Calculated properties

Task: estimate the MS2 result for Pb2C in I-4m2.
Answer: formation energy from the elements 1.2 eV per atom

Task: estimate the GGA-PBEsol result for K₂TiNbO₆ in Fm-3m.
Answer: formation energy from the elements -2.5 eV per atom

Q: What does HSE06 hybrid DFT give for SrAu₂ in Fd-3m (remark: doubtful: it includes the strain energy of another functional's geometry)?
A: The formation energy from the elements is -0.5 eV per atom.

Q: What does r²SCAN+rVV10+SOC give for ordered In₀.₅Ga₀.₂₅Al₀.₂₅As in I-42m (remark: doubtful: it includes the strain energy of another functional's geometry)?
A: The formation energy from the elements is -0.4 eV per atom.

Q: What does MS-PBEl give for ordered Ge₀.₅Sn₀.₅S₀.₇₅Se₀.₂₅ in R3m?
A: The formation energy from the elements is -0.2 eV per atom.

Q: What does r2SCAN meta-GGA give for LiAuO₂ in C2/m?
A: The formation energy from the elements is -1.0 eV per atom.

Task: estimate the GGA-PBEsol result for InAlBAs₃ in Pmn2₁.
Answer: formation energy from the elements -0.1 eV per atom

Q: What does HSE06 hybrid DFT give for Ag₂ZnGeS₄ in Pc?
A: The formation energy from the elements is -0.5 eV per atom.
When Ag2ZnGeS4 (phase not stated) is measured, the formation enthalpy is -448.9 kJ/mol (298.15 K, from equilibrium with GeS, Ge and ZnS, extrapolated from about 500 K, EMF of galvanic cells).

Q: What does SevenNet-0 (machine-learned potential) give for BiSeO in I4/mmm?
A: The formation energy from the elements is -0.8 eV per atom.

Task: estimate the HSE06+D3(BJ) result for TiSn₃S₆Te₂ in P3m1.
Answer: formation energy from the elements -0.7 eV per atom

Task: estimate the r2SCAN meta-GGA result for MgAgGaSe₂S in P1.
Answer: formation energy from the elements -0.9 eV per atom

Q: What does r²SCAN+rVV10 give for LuInAl2O6 in P-3m1?
A: The formation energy from the elements is -3.1 eV per atom.